Formula & Symmetry & System & Method & Remark & Result \\
\hline
tantalum nitride & No. 187 & cobalt diffusion via vacancies, substitutional on the N site, paired with V_N & RPBE on r2SCAN geometries & not checked against measurements & solute–vacancy binding energy (positive = attractive) 1.48 eV \\
aqueous-phase [Ru(HCO3)(OH)(H2O)4]+ & - & octahedral, doublet, ligand bound by 1 O, protonated at O; ligand, in any protonation state: carbonate & B3LYP-D4/C-PCM with no outer waters & - & r(Ru–O_lig) 2.024 Å; Ru–OH bond length 1.919 Å; min. Ru–water bond length 2.090 Å; longest Ru–water bond distance 2.133 Å \\
m-hafnium oxide & - & Ta_{i} center, M_tot = 0 μ_B at q = +3, M_tot = 1 μ_B at q = +2 & DD-r2SCAN & the spin is unsure; a lower electronic state was found; such values missed their lab check & classical (Franck-Condon) emission energy for radiative electron capture at charge +3 1.76 eV; vertical defect-to-conduction-band transition energy, initial charge +2 3.75 eV \\
Si36N22C28H54 model of a-SiCN:H at 39 at% H & - & reaction Si-N + H2O → Si-OH + H-N of one molecule with one Si-N bond, single typical site: bond length 1.72 Å, Si under attack with 3 N and 1 C neighbors, departing N with 1 H and 2 Si neighbors at 118° and 128° to the bond & r2SCAN+rVV10 & the glass is a bond-switching model & change in zero-point energy on forming the prereaction complex from the gas-phase molecule and the empty glass 0.07 eV; ZPE correction to ΔE_rxn (relative to the separated gas molecule and glass) 0.11 eV \\
La4B2CI5 & No. 12 & r2SCAN-optimized geometry with lattice parameters b < c < a & DFT-HSE06 & without dispersion, so weakly bound layers or chains may lie too far apart & ⟨v_F⟩ 6.37 ×10⁵ m/s \\
reaction Rh(acac)(CO)2* → Rh(acac)(CO)* + CO* on Rh(111) precovered with 10.2 O per nm² & - & 1.57 nm² cell, acac: acetylacetonate & harmonic transition-state theory on RPBE//rev-vdW-DF2 & DFT didn't follow the whole path; may be too fast, as any rise to the separated fragments isn't counted; the reactant is unbound in this method, so this means little & log10(k_1/s⁻¹), forward step, T = 200 °C 5.0; log10(k_1/s⁻¹), forward step, T = 300 °C 6.3; log10(k_1/s⁻¹), forward step, T = 400 °C 7.3 \\
B2 GaRu & No. 221 & - & LAK & not checked against measurements & Sharvin conductance per unit area through the (001) plane 1.22 ×10¹⁵ S/m²; Sharvin conductance per unit area through the (110) plane 1.29 ×10¹⁵ S/m²; Sharvin conductance per unit area through the (111) plane 1.30 ×10¹⁵ S/m²; ⟨G/A⟩ in the ballistic limit, averaged over all plane normals 1.28 ×10¹⁵ S/m² \\
N on O's site in amorphous In-Zn oxide (In:Zn = 1:5) & - & charge 0, with N bonded to Zn at 2.04 Å, Zn at 2.10 Å, In at 2.18 Å, In at 2.34 Å & DFT-r2SCAN & a learned potential made the glass & Bader charge q_Bader of that N -1.25 e \\
polar orthorhombic (Pca21) HfO2 with Nd on 18.8% of the cation sites and compensating vacancies on 4.69% of the O sites & - & at zero stress, single quasirandom Hf26Nd6O61 supercell without domain walls, tensor axes: 1 long axis, 3 along P (P = 0 in fluorite) & DFT (LDA) & not checked against measurements; the polar phase is strongly distorted & e33 -0.83 C m⁻²; e31 -0.57 C m⁻²; e32 -0.49 C m⁻²; e15 0.15 C m⁻²; e24 0.50 C m⁻² \\
hydroxylated monoclinic ZrO2(-111), with 4.5 bridging OH per nm² & - & reaction C6H11* + H2O → C6H12O + H* at a full inhibitor layer of 3-hexyne (bound by hexyne + H* → C6H11*; 3.0 per nm²), 1.33 nm² cell & rev-vdW-DF2//r2SCAN+rVV10 & r2SCAN+rVV10 missed its lab check on layers' densities and losses; a higher saddle may lie on the way & surface reaction barrier starting from the adsorbed state 2.63 eV; ΔE‡ relative to the separated reactants 1.52 eV \\
OH on β-Si3N4(0001) with surface coverages of 6.0 NH2/nm² and 6.0 NH/nm² & - & undissociated, 0.67 molecules/nm² & rev-vdW-DF2//r2SCAN+rVV10 & not checked against measurements; a self-trapped state could be lower; the gap nearly closes, so it's sensitive to the cell and method & E_slab+ads − E_slab − E_ads,free -1.25 eV \\
an O vacancy in amorphous In-Ga-Zn oxide (In:Ga:Zn = 1:2:1) & - & 171-atom sample no. 5, Fermi level at the conduction band minimum, against ½O2 & DD-PBE0 & a learned potential made the glass; not checked against measurements; corrected for the glass's own relaxation & min. E_f over sites (charge state +2) 3.81 eV; min. E_f over sites (charge state 0) 2.37 eV \\
trimolybdenum silicide & No. 223 & B_{Si} center & r2SCAN + defect scattering theory & not checked against measurements & Δρ_0/c in the dilute limit 1.35 μΩ cm per at.% \\
Re(0001) with 3.8 F/nm² on the terrace & - & etch step *ReO3 + *F → ReO3F(g) (the Re is an adatom, and takes F from the terrace), 1.05 nm² surface cell & RPBE//r2SCAN+rVV10 & not checked against measurements & ΔE_rxn (to separated products) 1.55 eV; energy of reaction forming the adsorbed product, lowest-energy structure found 0.20 eV; desorption energy of the gaseous product from its lowest adsorbed form found 1.36 eV \\
YF3 (010) surface & - & reaction YCl2* + F* → Y vacancy + YFCl2(g) at a top Y atom (originally bonded to 8 F), 1.66 nm² surface cell & HSE06-D3(BJ)//r2SCAN+rVV10 & not checked against measurements & E_des of the etch product 5.90 eV \\
isolated neutral Rb–Os atom pair & - & collision: head-on, energy: CM frame, electronic state: lowest found & scalar-relativistic ωB97M-V & not checked against measurements; lacks spin-orbit coupling, which matters here & apsis of the collision at 1 eV 2.144 Å; apsis of the collision at 3 eV 1.958 Å; apsis of the collision at 10 eV 1.692 Å; apsis of the collision at 30 eV 1.456 Å; apsis of the collision at 100 eV 1.182 Å \\
HF + SiF(CH2SiH3)3 reaction yielding SiH3(CH3) + SiF2(CH2SiH3)2 in water & - & solutes in molecular (undissociated) form, 1 M in pure water, implicit solvation only & ωB97M-V/C-PCM//B3LYP-D4 & checked against only a few measurements & reaction free energy at 25 °C -134.6 kJ mol⁻¹ \\
isolated neutral As–Ag atom pair & - & lowest-energy electronic state found & scalar-relativistic r2SCAN & - & highest occupied molecular orbital (HOMO) energy at r = 0.3 Å -6.11 eV; highest occupied molecular orbital (HOMO) energy at r = 0.4 Å -3.81 eV; highest occupied molecular orbital (HOMO) energy at r = 0.45 Å -6.36 eV; highest occupied molecular orbital (HOMO) energy at r = 0.5 Å -6.75 eV; highest occupied molecular orbital (HOMO) energy at r = 0.6 Å -6.03 eV; highest occupied molecular orbital (HOMO) energy at r = 0.7 Å -6.37 eV \\
the gas-phase dissociative ionization e⁻ + AgO → Ag + O⁺ + 2 e⁻ & - & - & ωB97M-V//ωB97X-D3(BJ) & not checked against measurements; unsure, as CCSD(T) disagrees & thermodynamic threshold energy at 0 K 15.89 eV \\
Sc-doped layered hexagonal GaN (50% of cation sites, layers held flat) & - & pinned to the wurtzite polymorph's (0001) surface mesh, biaxial in-plane strain of -2%, cation disorder from a single Ga24Sc24N48 SQS & r2SCAN+rVV10 & the same calculation in HSE06 missed its lab check & calculated band gap E_g (counting any defect levels) 1.9 eV \\
a-SiO2 surface with OH coverage of 4.1 nm⁻² & - & etch step (*O)Si(OH)3 + HCOOH(g) → *OH + Si(OCHO)(OH)3(g) (HCOOH breaking the last Si-O back bond; once the site has reacted with 2 H2O), Si site with initial Si-O bond lengths of 1.61, 1.61, 1.63 and 1.65 Å, cleavage of the 1.63 Å bond, 1.45 nm² surface cell & rev-vdW-DF2//r2SCAN+rVV10 & not checked against measurements; one patch of a glass that a learned potential made; one site of one small amorphous model; the surface is metastable, as it has a lower form & ΔE_ads prior to reaction (< 0 when bound) -0.89 eV; overall reaction energy (isolated reactants to isolated products) 0.74 eV; reaction energy before product desorption (relative to isolated reactants) -0.40 eV; E_des of the gaseous product 1.14 eV \\
reaction Co(acac)2(g) + SiCl4(g) + 3 H2(g) → CoSi(s) + 2 CH2CCHCCH(g) + 4 HCl(g) + 4 H2O(g) & - & acac: acetylacetonate & optB88-vdW//rev-vdW-DF2 & this method missed its lab check, putting depositions too far uphill & ZPE-uncorrected reaction energy (electronic energies only) 9.62 eV; reaction free energy ΔG(T = 200 °C, p_i = 1 bar for each gas) 5.08 eV; reaction free energy ΔG(T = 300 °C, p_i = 1 bar for each gas) 4.19 eV; reaction free energy ΔG(T = 400 °C, p_i = 1 bar for each gas) 3.30 eV \\
IGZO & No. 10 & Zn_{Ga}-Mg_{Zn}, Ga and Zn ordered in rows, charge 0, spin 1/2, about C1 symmetry, nucleus: Zn with 4 O at 1.94 to 1.99 Å, part of the defect, 2.54 Å from the atom with the most spin & r2SCAN on HSE06 geometries & - & C_Q(⁶⁷Zn) 6.96 MHz; Voronoi atomic spin population ρ 0.024 electrons \\
amorphous In-Zn oxide (In:Zn = 2:1) & - & O atom (bonded to 4 In; 3.76 Å from the defect) at interstitial H (charge -1; as H on metal; nearest metals Zn at 1.6 Å, Zn at 1.7 Å, In at 3.0 Å, Zn at 3.3 Å and In at 3.4 Å) & HSE06 on r2SCAN geometries & such values missed their lab check; a learned potential made the glass; usually not the lowest form at this charge & oxygen-17 quadrupolar coupling C_Q -1.42 MHz \\